Calculated properties

When the reaction Al* + 3 F* + 3 CH3OH(g) → Al vacancy + Al(OCH3)3(g) + 3 HF(g) at a top Al atom (originally bonded to 3 F and 3 O) on fluorinated α-Al2O3(0001), with 10.2 F per nm² (in a rebuilt form of the surface, 1.37 nm² cell) is calculated with HSE06-D3(BJ)//r²SCAN+rVV10 (remark: r2SCAN+rVV10 missed its lab check on which materials etch; the starting site has a lower form; the surface has many rebuilt forms, and lower ones may exist), the overall energy of reaction per atom etched is 6.01 eV.
We ran ωB97M-V//r²SCAN+rVV10 on the reaction Al* + 3 F* + 2 Al(CH3)3(g) → Al vacancy + 3 AlF(CH3)2(g) at a top Al atom (originally bonded to 4 F and 2 O) on amorphous form of AlOF (surface: rebuilt, cell area: 1.39 nm²) (remark: r2SCAN+rVV10 missed its lab check on which materials etch; one site of one small amorphous model) and found that its overall energy of reaction per atom etched is 4.84 eV.
We ran HSE06-D3(BJ)//r²SCAN+rVV10 on the reaction Al* + 3 F* + 2 Ga(NMe2)3(g) → AlF(NMe2)2(g) + 2 GaF(NMe2)2(g) at the added Al atom (originally bonded to 5 F) on (011̄2) face of α-AlF₃ after addition of one AlF₃ formula unit (1.92 nm^2 surface supercell) (remark: r2SCAN+rVV10 missed its lab check on which materials etch) and found that its overall energy of reaction per atom etched is 3.71 eV.
We ran HSE06-D3(BJ)//r²SCAN+rVV10 on the reaction Zn* + 2 HCl(g) + NH3(g) → Zn vacancy holding 2 H + ZnCl2(NH3)(g) at a top Zn atom (originally bonded to 3 O) on bare wz-ZnO(101̄0) (1.34 nm^2 surface supercell) (remark: not checked against measurements) and found that its overall energy of reaction per atom etched is -2.11 eV.